{"formula": "SrGe2O5", "sg": "P-1", "case": "Al_Ge (site 1 of 3), substituted fraction x = 1/8", "xc": "HSE06 hybrid DFT", "calculated largest eigenvalue gap in the neighborhood of the Fermi level [eV]": 3.322, "calculated energy gap between occupied and unoccupied states [eV]": 0.333, "total spin moment ms of the cell [Bohr magnetons]": 1, "largest local magnetic moment (spin contribution) [Bohr magnetons]": 0.340}
{"formula": "MgPbSnS3", "sg": "P3m1", "case": "neutral Pb-on-Sn antisite, 24-atom cell", "xc": "HSE06 hybrid DFT", "calculated largest eigenvalue gap in the neighborhood of the Fermi level [eV]": 0.630, "calculated energy gap between occupied and unoccupied states [eV]": 0.630}
{"formula": "Be4KAs3", "sg": "P4/mmm", "case": "Vac_K^0, 32-atom supercell", "xc": "HSE06 hybrid DFT", "calculated largest eigenvalue gap in the neighborhood of the Fermi level [eV]": 1.008, "calculated energy gap between occupied and unoccupied states [eV]": 0.000}
{"formula": "Li2MnF5", "sg": "C2/c", "case": "neutral F vacancy (next to 2 Li and 2 Mn), 32-atom cell", "xc": "r2SCAN meta-GGA", "calculated largest eigenvalue gap in the neighborhood of the Fermi level [eV]": 1.548, "calculated energy gap between occupied and unoccupied states [eV]": 0.000}